Calculated properties

When tetragonal LiAg$_6$Cd (space group P4/mmm) is calculated with r²SCAN, the net magnetic moment is 0.00 μB/atom.

When trigonal Th$_2$AsN$_2$ (space group P$\bar{3}$m1) is calculated with rev-vdW-DF2, the net magnetic moment is 0.00 μB/atom.

When CuBe2 (space group Fddd) is calculated with r²SCAN, the spin polarisation of the current, negative for the minority spin is 0.00 %, the lowest plasma frequency of any direction is 7.05 eV, the highest plasma frequency of any direction is 8.85 eV, the resistivity times mean free path is 8.6 10⁻¹⁶ Ω m², the resistivity times mean free path, along the best axis is 7.4 10⁻¹⁶ Ω m² and the resistivity times mean free path, along the worst axis is 11.2 10⁻¹⁶ Ω m².

When monoclinic WO$_2$F (space group C2/c) is calculated with r2SCAN+U, with PBEsol+U's ε∞, the static dielectric constant is 22.4.

When Dy5AuTl4 (space group P4/mmm) (gap: HSE06, wavelength: 365, period: 100, width: 30, height: 150) is calculated with PBEsol, with independent particles, the film's refractive index n at 365 nm is 1.70 and the film's extinction coefficient k at 365 nm is 2.66.

When tetragonal TiW$_8$ (space group I4/mmm) is calculated with r2SCAN, for the best-conducting or the mean polarisation (remark: above a zero of ε1 at 2.09 eV that is too damped to count), the energy of the lowest plasmon for the best-conducting or the mean polarisation is 10.41 eV.

We ran r2SCAN+U on the (1-11) surface of rhodonite (MnSiO3) (space group P-1) and found that its surface energy is 0.83 J/m2.

When rhombohedral MgCoTi(AsO4)3 (space group R3c, rhombohedral) is calculated with r2SCAN+U, the volume is 13.2 Å³/atom.

When the (10-10) surface of Sn3WO6 (space group P63) is calculated with r2SCAN+rVV10, the surface energy is 0.19 J/m2.

When triclinic AgSnF$_6$ (space group P$\bar{1}$) is calculated with PBEsol, the largest atomic moment is 0.56 μB, the magnetisation is 0.00 T and the lead of parallel spins over the best other order is -5 meV per magnetic atom.

We ran HSE06 on MgZn3S4 (space group I-42m) and found that its formation energy is -1.11 eV/atom.

When monoclinic SbS$_2$ (311) (space group C2/m) is calculated with r2SCAN+rVV10, the surface energy is 0.36 J/m2.

We ran r²SCAN on monoclinic Ca$_2$NdTaO$_6$ (11$\bar{3}$) (space group P2$_1$) and found that its surface energy is 1.31 J/m2.

We ran PBEsol on the (101) surface of Sr2NbO4 (space group I4/mmm) and found that its work function is 2.49 eV.

We ran HSE06 on stillwellite-type BaBAsO$_5$ and found that its net magnetic moment is 0.00 μB/atom.

When tetragonal ordered Cd$_{0.2}$Zn$_{0.8}$Se (space group I$\bar{4}$m2) is calculated with HSEsol, the volume is 23.4 Å³/atom.